First-principles data

vdW-DF2 run on Ca4MgSe5 (R-3m, rhombohedral), neutral Mg antisite on the Ca site (site 2 of 2), 30-atom simulation cell, with respect to the elemental phases (remark: doubtful: it includes the strain energy of another functional's geometry) finished: E_form = 1.75 eV
HSE06 hybrid DFT run on In5GaP6 (C222), neutral In vacancy (site 3 of 3), 24-atom cell, from the pure elements (remark: doubtful: it includes the strain energy of another functional's geometry) finished: E_form = 5.04 eV
HSE06 hybrid DFT run on V2Cr3 (I4/mmm), neutral Cr-on-V antisite, 25-atom cell, V-rich (remark: doubtful: it includes the strain energy of another functional's geometry) finished: E_form = 0.37 eV
GGA-PBEsol run on TmNiSb (F-43m), neutral Sb-on-Ni antisite, 24-atom cell, from the pure elements finished: E_form = 1.85 eV
DFT-LDA run on CoAg2CuSn4 (P2/m, monoclinic), neutral Co antisite on the Sn site (6-fold site), 32-atom simulation cell, with respect to the elemental phases (remark: doubtful: it includes the strain energy of another functional's geometry) finished: E_form = 2.75 eV
r2SCAN-L run on Rb2KPdF6 (I4/m), neutral F vacancy (2-fold site), 30-atom cell, from the pure elements (remark: doubtful: it includes the strain energy of another functional's geometry) finished: E_form = 2.76 eV
HSE06 hybrid DFT run on Pt9InSn2 (P4/mmm), neutral Pt-on-Sn antisite, 24-atom cell, from the pure elements (remark: doubtful: it includes the strain energy of another functional's geometry) finished: E_form = 2.89 eV
GGA-PBEsol run on Cu3PS4 (P-43m), neutral S-on-Cu antisite, 32-atom cell, from the pure elements finished: E_form = 2.08 eV
PET-OMat-S (machine-learned potential) run on CaPdIn5 (P4/mmm, tetragonal), neutral In vacancy defect (12-fold site), 28-atom simulation cell, with respect to the elemental phases finished: E_form = 0.85 eV
SOGGA run on Ga3AlP3As (Pmm2, orthorhombic), neutral Al vacancy defect (next to 2 As and 2 P), 32-atom simulation cell, with respect to the elemental phases (remark: doubtful: it includes the strain energy of another functional's geometry) finished: E_form = 4.16 eV
r2SCAN meta-GGA run on Al4NAs3 (C2, monoclinic), neutral native Al interstitial, 48-atom simulation cell, with respect to the elemental phases (remark: doubtful: it includes the strain energy of another functional's geometry) finished: E_form = 0.30 eV
GGA-PBEsol run on W2Ru5Co (Amm2, orthorhombic), neutral W vacancy defect (site 1 of 2), 32-atom simulation cell, with respect to the elemental phases finished: E_form = 3.69 eV
optB86b-vdW run on Zr3Ti3GeSi2 (P31m, trigonal), neutral Zr vacancy defect, 27-atom simulation cell, with respect to the elemental phases (remark: doubtful: it includes the strain energy of another functional's geometry) finished: E_form = 4.53 eV
r2SCAN meta-GGA run on In5AlP6 (C2, monoclinic), neutral native P interstitial, 36-atom simulation cell, with respect to the elemental phases finished: E_form = 3.06 eV
r2SCAN+rVV10 run on Ca2Mn2O2SSe (P1, triclinic), neutral Mn vacancy defect (9-fold site), 32-atom simulation cell, with respect to the elemental phases (remark: doubtful: it includes the strain energy of another functional's geometry) finished: E_form = 3.61 eV
vdW-DF-cx run on TaMo2 (I4/mmm, tetragonal), neutral Ta vacancy defect, 27-atom cell, Ta-rich growth conditions (remark: doubtful: it includes the strain energy of another functional's geometry) finished: E_form = 5.01 eV
GGA-PBEsol run on Ba3NbCr2O9 (P-3m1, trigonal), neutral Ba vacancy defect (site 2 of 2), 30-atom simulation cell, with respect to the elemental phases finished: E_form = 6.66 eV
GGA-PBEsol run on TaIrZn2 (I-4m2, tetragonal), neutral Ta antisite on the Ir site, 32-atom simulation cell, with respect to the elemental phases finished: E_form = 3.03 eV
HSE06+D3(BJ) run on CuInHf2O6 (R3), neutral Hf interstitial, 70-atom cell, from the pure elements (remark: doubtful: it includes the strain energy of another functional's geometry) finished: E_form = 1.12 eV
r2SCAN meta-GGA run on Y2Pt8P (Cm, monoclinic), neutral Pt vacancy defect (site 5 of 5), 33-atom simulation cell, with respect to the elemental phases finished: E_form = 1.79 eV
GGA-PBEsol run on FeGe3 (P-1, triclinic), neutral Ge vacancy defect (site 2 of 3), 32-atom cell, Fe-rich growth conditions (remark: doubtful) finished: E_form = 1.01 eV
PET-OMat-S (machine-learned potential) run on CoNi3Si8 (Fmmm, orthorhombic), neutral Ni vacancy defect (site 1 of 2), 24-atom simulation cell, with respect to the elemental phases finished: E_form = 2.55 eV
GGA-PBEsol run on Ag2SiTe3 (P21/c), neutral Si vacancy, 24-atom cell, from the pure elements finished: E_form = 1.36 eV
r2SCAN meta-GGA run on La2Au3AgSi4 (P-4m2, tetragonal), neutral O in an interstitial position, 30-atom simulation cell, with respect to the elemental phases finished: E_form = -2.52 eV